Simulation summary

1. AlGa6InSe4Te4 (P1): rev-vdW-DF2 alloy formation enthalpy from the Cm parent compounds InGa3Te2Se2 and AlGa3Te2Se2 -0.148 meV/atom